Calculated properties

Compound  Space group  Functional  Result
scandium hafnium nitride (Sc$_{2}$Hf$_{2}$N$_{3}$)  C2/m, monoclinic  DFT (r2SCAN)  elastic constant (C46) -5.4 GPa
Ba-Mg-Pt-In compound Ba$_{2}$MgPt$_{2}$In$_{3}$  Cm, monoclinic  DFT (r2SCAN)  theoretical band gap with spin-orbit coupling 0.00 eV
Ni-Rh compound NiRh$_{2}$  P4/nmm, tetragonal  DFT (r2SCAN)  formation energy 0.03 eV/atom
potassium neptunium fluoride (KNpF$_{8}$)  P4/nmm, tetragonal  r²SCAN shifted to the HSE06 gap  refractive index at long wavelengths 1.87; electronic permittivity 3.49; refractive index at 589 nm 1.98; birefringence at long wavelengths 0.020; birefringence at 589 nm 0.010; Abbe number 9.4
Ti5CoZn4  P4/mmm  DFT (r2SCAN)  field gradient Vzz (Co) 1.13 ×10²¹ V/m²; field gradient's asymmetry (Co) 0.00; quadrupole coupling size (Co) 11.5 MHz; highest NQR line (Co) 2.47 MHz
Zr5Ru4Al  P4/mmm  DFT (r2SCAN)  interband ε2 (0.5 eV) 93; interband ε2 (0.75 eV) 59; interband ε2 (1 eV) 41; interband ε2 (1.25 eV) 30; interband ε2 (1.5 eV) 30; interband ε2 (2 eV) 26
Ca15NiIr4O24  P2  r²SCAN+U  states at the Fermi level per eV per atom of its element (Ca 3d) 0.011; states at the Fermi level per eV per atom of its element (Ni 3d) 0.009; states at the Fermi level per eV per atom of its element (Ir 5d) 0.59; states at the Fermi level per eV per atom of its element (O 2p) 0.065
SrZrRh  P4/nmm  DFT (r2SCAN)  field gradient Vzz (Sr) -1.50 ×10²¹ V/m²; field gradient's asymmetry (Sr) 0.00; quadrupole coupling size (Sr) 11.1 MHz; highest NQR line (Sr) 1.84 MHz; field gradient Vzz (Zr) 6.55 ×10²¹ V/m²; field gradient's asymmetry (Zr) 0.00
tetragonal Mg2Pt5CuB2  P4/mbm  DFT (r2SCAN)  states at Fermi level with spin-orbit coupling 0.17 per eV per atom; cohesive energy with spin-orbit coupling 5.08 eV/atom
lithium iron nitride (Li$_{6}$FeN$_{4}$)  P4$_{2}$/nmc, tetragonal  DFT (r2SCAN)  Neel temperature 16 K; mean field temperature 21 K; Curie Weiss temperature -21 K; magnon bandwidth 6.0 meV; fastest magnon speed 2.8 km/s; slowest magnon speed 1.7 km/s
BaHfF6  R-3m  DFT (r2SCAN)  bulk over shear modulus 2.28; longitudinal sound speed 3.92 km/s; transverse sound speed 2.06 km/s; mean sound speed 2.30 km/s; Debye temperature 276 K; minimum lattice thermal conductivity 0.72 W/(m K)
Ac$_{4}$SiS$_{3}$  I4/mmm, tetragonal  r²SCAN+rVV10  colour CIELAB (L*) 57; colour CIELAB (a*) 4; colour CIELAB (b*) 9; colour CIELAB (C*) 10
niobium gallium carbide (Nb$_{3}$Ga$_{2}$C)  P4$_{1}$32, cubic  DFT (r2SCAN)  unscreened plasma energy of free electrons 2.03 eV; lowest plasmon 19.30 eV; sunlight absorbed by an opaque piece 44 %; daylight through a 10 nm film 19 %; mean interband ε2 from 800 to 2500 nm 37
Cr5Rh6Al  Immm  DFT (r2SCAN)  field gradient Vzz (Al) 0.66 ×10²¹ V/m²; field gradient's asymmetry (Al) 0.17; quadrupole coupling size (Al) 2.34 MHz; highest NQR line (Al) 0.698 MHz
Sc-Ni-Ru compound Sc$_{3}$NiRu$_{2}$  Cmmm, orthorhombic  DFT (r2SCAN)  bulk modulus 140 GPa
palladium platinum selenide (PdPt$_{5}$Se$_{12}$)  C2/m, monoclinic  r²SCAN+rVV10  nearest neighbours (Pd–Se) 2.51 Å; nearest neighbours (Pt–Se) 2.51 Å